Calculated properties

Formula & Space group & System & Theory & Result \\
\hline
Cs2AgSbCl6 double perovskite & Fm-3m, cubic & - & r²SCAN & ρ 3.83 g/cm^3; energy relative to competing phases -11 meV/atom; cohesive energy 2.98 eV per atom \\
PtCuSi & Pnma & - & anisotropic Eliashberg theory in r²SCAN & T_c (anisotropic Eliashberg, r2SCAN) 0.6 K \\
TaO2 & P21/c & - & r²SCAN & net magnetization 0.00 μ_B/atom \\
Ag2 Au1 Na1 O2 & Ibam, orthorhombic & temperature: 300 & Boltzmann equation in PET-MAD, on a structure that the potential relaxed and DFT didn't & ratio of coherences' conductivity κ_C to total lattice thermal conductivity at 300 K (Boltzmann equation, machine-learned force field) 9 %; Γ_4ph/Γ_total of heat-carrying modes (300 K, BTE, ML potential) 20 %; phonon mean-free-path at a normalised accumulated thermal conductivity of 0.5 at 300 K (Peierls–Boltzmann equation, ML interatomic potential) 8.7 nm \\
KPt2 & Fd-3m & - & PBE & mean atomic volume 20.0 Å³ per atom \\
Cd1 Na1 Sb1 & Pnma, orthorhombic & - & r²SCAN+rVV10 & m_e* 0.15 m_e \\
PbLaTe2I & Pmm2 & - & HSE06+D3 & calculated min. direct gap 1.03 eV; ρ 6.79 g/cm^3; energy relative to competing phases 89 meV/atom \\
Cu1 H3 La1 & Pm-3m, cubic & - & r²SCAN & largest atom-resolved magnetic moment 0.20 μB; magnetic polarization J 0.15 T; magnitude of the spin polarisation P at the Fermi energy 24 %; lowest energy among non-FM spin configurations, referenced to FM 30 meV per magnetic atom \\
Ag1 F5 Ge1 & I-4, tetragonal & - & HSE06 & calculated min. direct gap 4.25 eV \\
Mg2 O6 Sc1 Ta1 & R3, rhombohedral & - & r²SCAN+rVV10 & E_f -3.32 eV per atom \\
Ge3 O14 Pb1 Y4 & R-3m, rhombohedral & - & r²SCAN & ρ 6.46 g/cm^3; energy relative to competing phases 10 meV/atom; cohesive energy 5.92 eV per atom \\
MgPdAl2 & Fm-3m & - & r²SCAN & net magnetization 0.00 μ_B/atom \\